{"compound": "4H-SiC", "space_group": "P63mc", "system": "Fe on C's site, 4H polytype, quasi-cubic (k) C site, neutral, Fe relaxed off the site, like an interstitial beside a vacancy, 1e20 defects/cm³", "method": "HSE06 (partly with r²SCAN force constants) + T-matrix and Boltzmann transport", "remark": "the same calculation in r2SCAN missed its lab check; from a small supercell, whose images affect the defect strongly", "average rate of phonon scattering by defects at 2 THz [ns⁻¹]": 0.62, "average rate of phonon scattering by defects at 3 THz [ns⁻¹]": 5.4, "average rate of phonon scattering by defects at 4 THz [ns⁻¹]": 100, "average rate of phonon scattering by defects at 6 THz [ns⁻¹]": 210, "average rate of phonon scattering by defects at 8 THz [ns⁻¹]": 150, "average rate of phonon scattering by defects at 12 THz [ns⁻¹]": 150}
{"compound": "Au (gold)", "space_group": "Fm-3m, cubic", "system": "Ru_{Au} defect", "method": "DFT (PBEsol)", "remark": "this method missed its lab check", "relaxation volume ΔV_rel [Å^3]": -3.5, "biaxial strain coefficient of the formation energy, (111) plane, tensile strain positive [meV/%]": 24, "formation energy change per unit tensile strain under [100] uniaxial stress [meV/%]": 3}
{"compound": "the gas-phase ligand exchange MoCl4 + Al(N(CH3)2)3 → Mo(N(CH3)2)Cl3 + Al(N(CH3)2)2Cl", "method": "ωB97X-D3(BJ)", "new Mo–N bond length in the first product [angstrom]": 1.86, "Mayer bond order of the new Mo-N bond in the first product": 1.20, "Hirshfeld charge of Mo in the first product [e]": 0.61, "new Al–Cl bond length in the second product [angstrom]": 2.10, "Mayer bond order (MBO) of the newly formed Al–Cl bond in the second product": 1.13, "Hirshfeld partial charge q(Al) in the second product [e]": 0.57}
{"compound": "InGaZnO4 (indium gallium zinc oxide)", "space_group": "P2/m, monoclinic", "system": "Si_{Ga}–V_{In} pair, with its cations ordered, in its lowest form at each charge", "method": "DD-r²SCAN", "remark": "not checked against measurements", "P_min (q = -2, EF at VBM), lowest principal value of the elastic dipole tensor Pij (P > 0 for expansion) [eV]": -6.7, "intermediate principal value of the elastic dipole tensor (positive = expansive) for charge state -2, Fermi level at the VBM [eV]": -5.3, "P1 in the -2 charge state for EF = Ev (elastic dipole principal values ordered P1 ≥ P2 ≥ P3, positive for dilatation of the crystal) [eV]": -0.3}